First-principles data

We ran HSE06 on CdMg₂Te₄Zn (I4̄2m) (biaxially strained by -1% in the (001) plane) and found that its ε_⊥ (normal to the (001) plane) is 1.240 %. When Nb₂RhTa₃ (P4/mmm) (biaxially strained by -0.75% in the (001) plane) is calculated with r2SCAN, the ε_⊥ (normal to the (001) plane) is 0.807 %.